Crystal	System	Functional	Remark	XPS chemical shift ΔEb of the Zn 2p level relative to its mean in the defect-free film [eV]
InGaZnO4 (amorphous)	Zn atom (with a share of the trapped electrons; neighbours O at 2.05, 2.07 and 2.09 Å; nearest metal Ga at 2.49 Å; 3.54 Å from the defect) at an O vacancy (charge 0; the missing O was bonded to 2 Ga and 1 Zn; nearest metals Ga at 2.3 Å, Zn at 2.7 Å, Ga at 3.1 Å, Ga at 3.2 Å and Zn at 3.5 Å)	r²SCAN ΔSCF	not checked against measurements; a learned potential made the glass; includes a lasting rearrangement of the glass	0.10